First-principles data

[WC] BaPtS6Te (space group P-31m, #162) (remark: doubtful: it includes the strain energy of another functional's geometry): relative energy E_rel (reference: P312 ordering) = 53.99 meV/atom
[revPBE0] CsGeI6Sb (space group P-31c, #163) (remark: doubtful: it includes the strain energy of another functional's geometry): relative energy E_rel (reference: P312 ordering) = 0.050 meV/atom
[optB88-vdW] strontium iridium rhodium oxide (SrIrRhO6) (space group P-31m, #162) (remark: doubtful: it includes the strain energy of another functional's geometry): relative energy E_rel (reference: P312 ordering) = 18.12 meV/atom
[HSE06] cesium calcium bismuth bromide (CsCaBiBr6) (space group P-31m, #162): relative energy E_rel (reference: P312 ordering) = 70.56 meV/atom